Calculated properties

Q: What does r2SCAN meta-GGA give for V$_{\mathrm{F}}$[0] in CsClF$_2$ (Pnnm) (32 atoms per supercell)?
A: The average outward displacement of the defect's nearest neighbors is -0.232 Å and the maximum host-atom displacement is 0.233 Å.

Task: estimate the BLYP result for Cu$_{\mathrm{i}}$[0] in Na$_3$Ca$_2$TaO$_6$ (Fddd) (relative to the pure elements, supercell of 24 atoms) (remark: doubtful: it includes the strain energy of another functional's geometry).
Answer: formation enthalpy 5.50 eV

Q: What does HSE06 hybrid DFT give for Sn$_{\mathrm{Ga}}$ in MoMnFeGa (F$\bar{4}$3m) (1 out of 8)?
A: The mean density of states in a window of roughly ±0.4 eV centred on E$_F$ is 0.147 states/eV per atom.

Task: estimate the r2SCAN meta-GGA result for Cu$_3$AgCd$_2$Si$_2$S$_4$Te$_4$ (C2).
Answer: directionally averaged hole effective mass (harmonic mean) 0.524 mₑ and mixing enthalpy with respect to Fmm2 Cu$_2$CdSiS$_2$Te$_2$ and Fmm2 Ag$_2$CdSiS$_2$Te$_2$ 3.655 meV per atom

Task: estimate the PET-OMat-S (machine-learned potential) result for Pd5Cu4 (I4/mmm).
Answer: second-order elastic constant C$_{44}$ 79.97 GPa, ν$_H$ 0.358, longitudinal sound speed in the polycrystalline material 4.594 km s⁻¹, polycrystalline shear wave velocity 2.158 km s⁻¹ and Debye temperature (elastic) 300.9 K

Q: What does HSE06 hybrid DFT give for the (11-20) surface of Hf2PtNiSi2 (R3m) (4.2 Å film)?
A: The computed band-gap energy is 0.47 eV.

Task: estimate the DFT (PBEsol) result for a (10$\bar{1}$1)-oriented Pd$_2$NiSn$_4$ surface (R$\bar{3}$m) (thickness t = 10.8 Å).
Answer: mean density of states in a window of roughly ±0.2 eV centred on E$_F$ 0.497 states/eV per atom

Task: estimate the AM05+U result for Ba$_2$UMnO$_6$ (Fm$\bar{3}$m).
Answer: maximum spin magnetic moment on a single atom 4.506 Bohr magnetons